BaLa2HfO6 [#146] by GGA-PBEsol -> total (electronic + ionic) dielectric constant 19.7
Mg2Cd2Zn2Se3S3 [#1] by GGA-PBEsol -> total (electronic + ionic) dielectric constant 8.9
CsRbAg2Se2 [P4mm], on the lattice of CsRbNa2Se2 by r²SCAN (remark: doubtful) -> total (electronic + ionic) dielectric constant 15.9
sodium lanthanum sulfide [#166] by r²SCAN -> total (electronic + ionic) dielectric constant 13.8